DFT results

Calculations on a substitutional vanadium impurity at the Si site paired with a substitutional Sc impurity at the Si site in 4H-SiC (4H polytype, charge -1, spin 1/2, on the quasi-cubic site of Si and the quasi-cubic site of Si, about C1 symmetry, nucleus: Sc with 4 C at 2.10 to 2.14 Å, part of the defect, 3.09 Å from the atom with the most spin) with r2SCAN on HSE06 geometries yield a net spin on the atom (in its Voronoi cell) of -0.007 electrons. Calculations on Au on Si's site next to interstitial Mn in diamond cubic Si [Fd-3m] (charge -1, spin 5/2, about C3v symmetry, nucleus: Au with 4 Si at 2.33 to 2.43 Å and 1 Mn at 2.52 Å, part of the defect, 2.52 Å from the atom with the most spin) with DD-PBE0 on HSE06 geometries (remark: sensitive to the k-mesh) yield a net spin on the atom (in its Voronoi cell) of 0.068 electrons. Calculations on W on Hf's site next to Zr on Hf's site in monoclinic HfO2 [P21/c] (charge +1, spin 1/2, about C1 symmetry, nucleus: W with 7 O at 1.91 to 2.21 Å, part of the defect and with the most spin) with r2SCAN on HSE06 geometries yield a net spin on the atom (in its Voronoi cell) of 0.746 electrons. Calculations on a substitutional Re impurity at the Ga site in InGaZnO₄ [P2/m, No. 10] (Ga and Zn ordered in rows, charge +1, spin 3/2, about C1 symmetry, nucleus: Re with 5 O at 1.92 to 2.09 Å, part of the defect and with the most spin) with HSE06 yield a net spin on the atom (in its Voronoi cell) of 2.213 electrons, a net s spin on the atom (in its PAW sphere) of 0.035 electrons, a net p spin on the atom (in its PAW sphere) of 0.037 electrons and a net d spin on the atom (in its PAW sphere) of 2.177 electrons. With r2SCAN on HSE06 geometries, we obtain for B on Al's site next to C on N's site in wurtzite AlN [P63mc] (charge +2, spin 1/2, about Cs symmetry, nucleus: N with 4 Al at 1.86 to 1.93 Å, 3.32 Å from the atom with the most spin, mean of 2 alike) a net spin on the atom (in its Voronoi cell) of 0.025 electrons. With DD-PBE0 on HSE06 geometries, we obtain for a substitutional Hg impurity at the Si site in zinc-blende Si₀.₅Ge₀.₅ (an ordered alloy, charge 0, spin 1, about C3v symmetry, nucleus: Si with 4 Ge at 2.40 Å, 5.97 Å from the atom with the most spin, mean of 6 alike) (remark: the ground state is unsure) a net spin on the atom (in its Voronoi cell) of 0.018 electrons. With DD-PBE0 on HSE06 geometries, we obtain for a H interstitial paired with a substitutional Te impurity at the P site in zinc-blende GaP [F4̄3m, No. 216] (charge +1, spin 1/2, about Cs symmetry, nucleus: Te with 4 Ga at 2.62 to 2.66 Å and 1 H at 2.64 Å, part of the defect, 5.98 Å from the atom with the most spin) (remark: this charge is never the stable one) a net spin on the atom (in its Voronoi cell) of 0.007 electrons. Calculations on P on Ge's site next to a vacancy of Ge in diamond-cubic Ge [Fd-3m] (at the measured lattice, charge 0, spin 1/2, about Cs symmetry, nucleus: Ge with 3 Ge at 2.47 to 2.56 Å, 3.51 Å from the atom with the most spin, mean of 2 alike) with DD-PBE0 on HSE06 geometries (remark: probably depends on the cell's size; sensitive to the k-mesh) yield a net spin on the atom (in its Voronoi cell) of 0.040 electrons. With r2SCAN on HSE06 geometries, we obtain for a substitutional N impurity at the O site paired with a substitutional N impurity at the O site in zircon-type HfSiO₄ (charge +1, spin 1/2, about C1 symmetry, nucleus: O with 1 Si at 1.61 Å and 2 Hf at 2.13 to 2.30 Å, 2.83 Å from the atom with the most spin) (remark: a lower, rearranged state exists) a net spin on the atom (in its Voronoi cell) of 0.018 electrons. With DD-PBE0 on HSE06 geometries, we obtain for a Na interstitial paired with a substitutional Sn impurity at the Si site in alpha-quartz SiO₂ [P3₂21, No. 154] (charge 0, spin 1/2, about C1 symmetry, nucleus: Sn with 4 O at 1.99 to 2.05 Å, part of the defect and with the most spin) a net spin on the atom (in its Voronoi cell) of 0.519 electrons. Calculations on Hf on Zr's site next to N on O's site in monoclinic ZrO2 [P21/c] (charge 0, spin 1/2, on the O site with 3 Zr at a mean 2.09 Å, about C1 symmetry, nucleus: Hf with 6 O at 2.04 to 2.24 Å and 1 N at 2.11 Å, part of the defect, 2.11 Å from the atom with the most spin) with HSE06 (remark: this charge is never the stable one) yield a net spin on the atom (in its Voronoi cell) of -0.002 electrons, a net s spin on the atom (in its PAW sphere) of -0.001 electrons and a net d spin on the atom (in its PAW sphere) of -0.005 electrons. Calculations on a substitutional Ni impurity at the Si site in Si₂N₂O [Cmc2₁, No. 36] (charge -2, spin 1, about C1 symmetry, nucleus: Si with 1 O at 1.65 Å and 3 N at 1.65 to 1.76 Å, 2.99 Å from the atom with the most spin) with r2SCAN on HSE06 geometries yield a net spin on the atom (in its Voronoi cell) of 0.006 electrons. Calculations on a substitutional F impurity at the O site paired with a substitutional Ca impurity at the Y site in cubic Y₂O₃ [Ia3̄, No. 206] (charge +1, spin 1/2, on the Y site with 6 O at a mean 2.28 Å, about C1 symmetry, nucleus: Y with 6 O at 2.16 to 2.55 Å, 2.55 Å from the atom with the most spin) with DD-PBE0 on HSE06 geometries yield a net spin on the atom (in its Voronoi cell) of -0.001 electrons. With r2SCAN on HSE06 geometries, we obtain for Ga on Hf's site next to Ti on Hf's site in HfZrO4 [Pc] (polar orthorhombic phase, Hf and Zr in alternate (001) planes, charge 0, spin 1/2, about C1 symmetry, nucleus: Zr with 7 O at 2.03 to 2.25 Å, 2.18 Å from the atom with the most spin) (remark: a lower, rearranged state exists) a net spin on the atom (in its Voronoi cell) of -0.005 electrons. Calculations on a substitutional Sn impurity at the Ga site paired with an As antisite on the Ga site in cubic GaAs (charge 0, spin 1/2, about Cs symmetry, nucleus: Sn with 4 As at 2.57 to 2.61 Å, part of the defect, 4.87 Å from the atom with the most spin) with PBEsol on HSE06 geometries yield a net spin on the atom (in its Voronoi cell) of 0.007 electrons. With PBEsol on HSE06 geometries, we obtain for a substitutional Zr impurity at the Al site paired with a substitutional Cl impurity at the O site in α-Al₂O₃ (charge 0, spin 1, about C1 symmetry, nucleus: Zr with 5 O at 2.11 to 2.31 Å and 1 Cl at 2.35 Å, part of the defect and with the most spin) (remark: the ground state is unsure) a net spin on the atom (in its Voronoi cell) of 1.188 electrons.